First-principles data

crystal	system	theory	remark	length of the shortest nitrogen–silicon bond [angstrom]	distance from N to its farthest bonded Si neighbor [angstrom]	nitrogen–silicon bond distance to the adsorbate [angstrom]
bare (0001) β-Si₃N₄	surface N atom (bonded to 2 Si, and to Si of the adsorbate; 0.2 Å below the adsorbate-free surface's top heavy atom) beside intact adsorbed SiH2(NHtBu)2, surface coverage 0.67 nm⁻²	r²SCAN+rVV10	the surface is metastable, as it has a lower form; partly dissociated, with a bond stretched by over 18%; at best metastable, as a reacted form is lower	1.73	1.74	1.75